Simulation summary

| Compound | Case | Method | Remark | log₁₀ of the uptake rate on bare Si relative to that on Al2O3 (T = 400 °C) | log₁₀ of the uptake rate on bare Si relative to that on Al2O3 (T = 500 °C) |
|---|---|---|---|---|---|
| bare Si(100)-p(2x2) slab with buckled dimers compared with an amorphous Al2O3 slab terminated by 7.2 OH per nm² | initial uptake of SiCl4 with no inhibitor, precursor pressure of 10 Pa | transition-state theory on rev-vdW-DF2//r2SCAN+rVV10 (no better than guessing on published processes) | this method missed its lab check on sticking probabilities; first steps on ideal surfaces, not a film's selectivity; one patch of a glass that a learned potential made; the slab has a lower form; this approach missed its lab check on selectivity; uptake on Al2O3 may be too high; uptake on bare Si may be too low | -1.7 | -1.5 |